With SCAN, we obtain for tetragonal perovskite PbTiO₃ (remark: doubtful: it relaxed to a cell whose proportions differ from the given one's by over 8%) a shear modulus (Hill average) of 51.10 GPa, a Young's modulus (Hill average) of 128.0 GPa, an elastic constant C11 of 252.6 GPa, an elastic constant C12 of 97.29 GPa and an elastic constant C13 of 75.98 GPa. Measurements on it find a Young's modulus of 81 GPa (298 K), a C11 of 235 GPa (single crystal, Brillouin scattering), a C12 of 90 GPa (tetragonal) and a C13 of 99 GPa (single crystal, Brillouin scattering).
With DFT (LDA), we obtain for PtCu₃ (Pmmm, No. 47) a volume of 11.9 Å³ per atom.
With PBE+D3(BJ), we obtain for Ga₃TeSe₂ (Cm, No. 8) (-1.2% isotropic strain within the (001) plane) a volume of 25.8 Å³ per atom.
Calculations on SnSSe (Cm, No. 8) with rVV10 yield a volume of 25.3 Å³ per atom.
Calculations on W2S3Se (P-3m1) (+2.4% biaxial strain in the (0001) plane, other dimensions held) with SevenNet-0+D3(BJ) (machine-learned potential) yield an energy relative to the unstrained cell of 17.18 meV/atom and a mean in-plane stress, positive in tension of 5.992 GPa.
Calculations on a free-standing 2D crystal of ordered In₀.₅Ga₀.₅S₀.₅Se₀.₅ with DFT-PBE yield a mean electron effective mass of 0.20 electron masses.
With DFT-PBEsol, we obtain for AlN (Pa3̄, No. 205) a bulk modulus of 190 GPa. Experiment gives AlN (wurtzite, P63mc) a bulk modulus of 209.5 GPa (derived from measured elastic constants).
Calculations on Mn2HgSn (Pmmm) (+4.5% biaxial strain in the (100) plane) with DFT (LDA) yield a net magnetic moment of 0.00 μB per atom.